First-principles data

Within rev-vdW-DF2//r²SCAN+rVV10, the reaction Cr* + 3 F* + Al(CH3)3(g) → Cr vacancy + CrF2(CH3)(g) + AlF(CH3)2(g) at a top Cr atom (originally bonded to 5 F) on fivefold-coordinated site on CrF3(01-12) (periodic surface cell, 1.27 nm² in area) (remark: r2SCAN+rVV10 missed its lab check on which materials etch; includes a rearrangement of the surface; its electronic state is in doubt) is found to have a ΔE_rxn per atom removed (overall reaction) of 4.19 eV.